Calculated properties

We ran HISS+SOC on an orthorhombic SrMg2O3(010) slab [Immm] (slab thickness = 6.2 Å) (remark: doubtful: it includes the strain energy of another functional's geometry) and found that its surface energy is 1.09 J/m².
When the (10-10) surface of Mg3Sc3Pd2Au [P-62m] (6.2 Å film) is calculated with PBEsol, the surface energy is 1.31 J/m².
When a hexagonal ordered CaCuP0.5As0.5(11-20) slab [P-6m2] (slab thickness = 8.1 Å) is calculated with PBEsol, the surface energy is 1.16 J/m².
We ran PBEsol on an orthorhombic Hf6Fe5Ni(001) slab [Immm] (slab thickness = 6.6 Å) and found that its surface energy is 2.46 J/m².
We ran SevenNet-0+D3(BJ) (machine-learned potential) on a monoclinic Ba2BiSbO6(010) slab (slab thickness = 9.0 Å) and found that its surface energy is 1.13 J/m².
When a 9R Cu(0001) slab (slab thickness = 12.4 Å) is calculated with LDA (remark: doubtful: it includes the strain energy of another functional's geometry), the surface energy is 1.77 J/m². When Cu (Fm-3m) is measured, the mean surface energy is 1.7 J/m² (solid-vapor).
When the (100) surface of Ti2NbCN2 [I4mm] (4.6 Å film) is calculated with PET-OMat-S (machine-learned potential), the surface energy is 2.77 J/m².
When a hexagonal HfPdNiAl(10-10) slab [P63mc] (slab thickness = 10.8 Å) is calculated with PET-OMat-S (machine-learned potential), the surface energy is 2.12 J/m².
We ran HISS on the (110) surface of Hf3ZrC4 [P4/mmm] (9.2 Å film) (remark: doubtful: it includes the strain energy of another functional's geometry) and found that its surface energy is 1.92 J/m².
When a tetragonal ScPt2Si2(100) slab [P4/nmm] (slab thickness = 7.7 Å) is calculated with r²SCAN+SOC (remark: doubtful: it includes the strain energy of another functional's geometry), the surface energy is 1.64 J/m².
When an orthorhombic HfSi2C3(100) slab [Imm2] (slab thickness = 4.8 Å) is calculated with HSE06, the surface energy is 2.30 J/m².
When the (110) surface of MgScCu2 [Fm-3m] (8.9 Å film) is calculated with PET-OMat-S (machine-learned potential), the surface energy is 1.17 J/m².
We ran PET-MAD-S 1.6 (machine-learned potential) on a cubic AgInSn(110) slab [F-43m] (slab thickness = 7.0 Å) and found that its surface energy is 0.61 J/m².
When an orthorhombic La5CoAu2(010) slab [Pbam] (slab thickness = 12.4 Å) is calculated with vdW-DF-cx (remark: doubtful: it includes the strain energy of another functional's geometry), the surface energy is 1.18 J/m².
We ran PBEsol on a tetragonal ordered LiBr0.5I0.5(110) slab [I-42d] (slab thickness = 4.3 Å) (remark: doubtful: this method may have relaxed the cell to another structure than the given one) and found that its surface energy is 0.15 J/m².
When a 4H-Ag(11-20) slab (slab thickness = 5.7 Å) is calculated with HSE03 (remark: doubtful: it includes the strain energy of another functional's geometry), the surface energy is 0.93 J/m². Experiment gives Ag (Fm-3m) a mean surface energy of 1.14 J/m² (crystal-vapor).
When a rhombohedral Pd2NiGe4(11-20) slab [R-3m] (slab thickness = 5.8 Å) is calculated with PET-OMat-S (machine-learned potential), the surface energy is 0.80 J/m².
We ran r²SCAN on a monoclinic KBiO2(100) slab [C2/c] (slab thickness = 12.8 Å) and found that its surface energy is 0.51 J/m².
When a monoclinic ordered AlP0.6As0.4(100) slab [C2] (slab thickness = 13.2 Å) is calculated with PBEsol, the surface energy is 1.46 J/m².
We ran HISS on a tetragonal MgHf4In5(101) slab [P4/mmm] (slab thickness = 12.2 Å) (remark: doubtful: it includes the strain energy of another functional's geometry) and found that its surface energy is 1.53 J/m².
We ran HSE06 on a monoclinic ordered Mg0.5Cd0.5Se0.5Te0.5(010) slab [Cc] (slab thickness = 17.6 Å) and found that its surface energy is 0.32 J/m².
When a L12 VPd3(111) slab (slab thickness = 4.4 Å) is calculated with BEEF-vdW (remark: doubtful: it includes the strain energy of another functional's geometry), the surface energy is 1.43 J/m².
When a trigonal Lu2O2Se(11-20) slab [P-3m1] (slab thickness = 3.7 Å) is calculated with PET-MAD-S 1.6 (machine-learned potential), the surface energy is 1.14 J/m².
We ran LDA on an orthorhombic VSnS4(110) slab [Imma] (slab thickness = 4.9 Å) (remark: doubtful: it includes the strain energy of another functional's geometry) and found that its surface energy is 0.37 J/m².